Calculated properties

formula & space group & system & method & remark & result \\
\hline
Cl-precovered Rh(111) (6.0 Cl per nm²) with adsorbed N$_{2}$H$_{4}$ & - & A = 1.01 nm² & rev-vdW-DF2 & - & net Bader charge of the adsorbate 0.36 e; adsorption-induced work function change -0.58 eV; maximum harmonic vibrational wavenumber of the adsorbate 3362 1/cm \\
gaseous LaF & - & name: lanthanum monofluoride & CCSD(T)//ωB97X-D3(BJ) & not a one-electron transition, so may not be a spectrum's first strong band & vertical ionization potential 5.69 eV \\
reaction Ru(tmm)* + O* → Ru* + CH2C(CH2)CH2O* on Ru(10-15) & - & tmm: trimethylenemethane & harmonic transition-state theory on optB88-vdW//rev-vdW-DF2 & the same calculation in rev-vdW-DF2 missed its lab check on barriers; only an estimate, as no saddle converged & log10 k$_{fwd}$ (s⁻¹ per site, unit coverages) at 200 °C -11.1; log10 k$_{fwd}$ (s⁻¹ per site, unit coverages) at 300 °C -7.0; log10 k$_{fwd}$ (s⁻¹ per site, unit coverages) at 400 °C -4.1; log10 of the backward rate constant in site⁻¹ s⁻¹ at 300 °C and unit coverages 4.0 \\
perovskite SrTiO3 with 1 C for Ti in 8 formula units & - & stress-free, space group P1, pseudocubic axes a ≤ b ≤ c & r2SCAN+rVV10 & not checked against measurements & lattice parameter along the a axis 3.903 Å; lattice parameter b 3.909 Å; c lattice parameter 3.911 Å; cell volume per formula unit 59.64 Å3; average bond angle at the anions bridging octahedra 168.3 deg; maximum absolute deviation of the lattice angles α, β, γ from 90° 0.8 deg \\
H penetration into Ir(100) & - & hydrogen coverage 1.7 nm⁻², from the most favorable site at most 2.15 Å beneath the surface to the most favorable one 2.15–4.3 Å beneath it, neglecting quantum tunneling & BEEF-vdW + harmonic transition-state theory on rescaled rev-vdW-DF2 geometries and vibrations & the real surface reconstructs, unlike this one & common logarithm of the first-order rate constant (s⁻¹) at 200 °C 9.1; common logarithm of the first-order rate constant (s⁻¹) at 300 °C 9.7; common logarithm of the first-order rate constant (s⁻¹) at 400 °C 10.2 \\
free-standing h-BN monolayer with one B vacancy and one Cl atom on its surface & - & - & HSE06-D3(BJ) on r2SCAN+rVV10 geometries & r2SCAN+rVV10 missed the one such barrier measured; partly strain, at r2SCAN+rVV10's lattice constant & energy barrier for passing through the sheet from the landing site 2.34 eV; transition-state energy E$_{TS}$ for penetration (isolated-atom reference) -0.17 eV; energy relative to ½ Cl2 (at the transition state for passing through) 1.14 eV; energy relative to an adatom on the pristine sheet (at the transition state for passing through) 0.33 eV \\
α-cristobalite SiO2(101) with 4.9 single silanols per nm² & - & band of the Si-O stretch of O bonded to Ru and Si (one mode per cell) at the reacting site after the step O-H* + Ru(EtCp)(dmpd) → O-Ru(EtCp)* + Hdmpd (dmpd = 2,4-dimethylpentadienyl), 1.6 nm² cell & DFT (PBEsol) & not checked against measurements; the product may have lower forms; rough, from few k-points & per-cell infrared absorption intensity summed over x and y in the surface plane 30 km/mol \\
monoclinic HfO2 & P21/c & interstitial Rh, net spin 1 μB at charge +2 and 0 μB at charge +1 & hybrid DFT (HSE06) & - & generalized coordinate change ΔQ, charge states +2/+1 2.44 amu^½ Å; ΔR$_{max}$ between charge states +2 and +1 0.16 Å \\